[DFT (PBEsol)] RbK2AuO [P4/mmm]: θ_D from elastic constants = 179.4 K
[PET-MAD-S 1.6 (machine-learned potential)] Al3In [Pm-3m]: θ_D from elastic constants = 234.8 K